HfCl4 adsorbate on a clean RuAl(110) substrate (associative (non-dissociative) adsorption at 1.00 nm⁻²) was studied in vdW-DF2 (remark: at best metastable, as a reacted form is lower in r2SCAN+rVV10), where its shortest interfacial Hf-Al bond, adsorbate Hf to substrate Al equals 2.67 Å.